Simulation summary

Cu₂MnO₅ in #2 by r2SCAN+U -> conduction-band effective mass at 4° from the a axis 2.2 m_0, electron effective mass me* (22° off the b-axis) 9.9 m_0, electron effective mass me* at 8° from the (001) normal 33 m_0
MgMn₅Cr(PO₄)₆ in #1 by r2SCAN+U -> electron effective mass along an axis tilted 7 degrees from [1−10] 1.2 m_0, electron effective mass along an axis tilted 8 degrees from [111] 3.7 m_0, electron effective mass along an axis tilted 20 degrees from [11−1] 6.8 m_0